Calculated properties

amorphous-phase InGaZnO4, In atom (bonded to 6 O; to 5 O without the defect; 2.65 Å from the defect) at an O vacancy holding two H (charge +2; as one H on metal and a hydroxyl; the missing O was bonded to 2 Ga and 1 Zn; nearest metals Ga at 1.8 Å, Ga at 1.9 Å, Zn at 2.5 Å, Zn at 3.9 Å and Ga at 3.9 Å) | r2SCAN meta-GGA (remark: not checked against measurements; a learned potential made the glass; without the cell's charged background, about 0.2 eV higher per unit of positive charge; with the core hole its sign may differ) | initial-state In 1s binding-energy shift (relative to its element's mean in the defect-free film) 0.22 eV | initial-state In 1s binding-energy shift (relative to the same atom without the defect) 0.14 eV